Simulation summary

## SnGeSi₂O₈ (space group #150), P321 ordering, 100% unlike pairs
MACE-MPA-0 (machine-learned potential) results
volume: 19 Å³/atom

## Ti-Al compound TiAl₂ (space group #225), with the lattice vectors of PtAl₂
PBEsol results
avg. NN distance rNN: 2.557 Å
mean Ti-site bond distance (CN = 8): 2.557 Å

## Ga2PAs (space group P3m1)
LDA results
calculated band gap: 1.0 eV
measured: GaP0.5As0.5 (alloy, F-43m): band gap 2.05 eV

## BiSc2N3 (space group Immm)
PBE results
lowest zone-center optical phonon frequency (negative if imaginary): -68.71 1/cm

## wurtzite ZnS (space group P63mc)
Stillinger-Weber (force field) results
lowest zone-center optical phonon frequency (negative if imaginary): 84.92 1/cm

## GeSi₇ (space group #160)
PET-OMAD-S (machine-learned potential) results
volume: 20 Å³/atom

## hafnium zirconium oxide (Hf₃ZrO₈) (space group #1), ε_biax = +1.5% in the (001) plane
HSE06@PBE results
calculated band gap: 6.0 eV

## Hg₂STe (space group #156)
PBEsol results
remark: doubtful
G_VRH: 12.86 GPa
aggregate Young's modulus Y (VRH): 35.39 GPa
single-crystal elastic constant C11: 64.70 GPa
single-crystal elastic constant C12: 40.08 GPa
single-crystal elastic constant C13: 34.20 GPa
single-crystal elastic constant C33: 82.36 GPa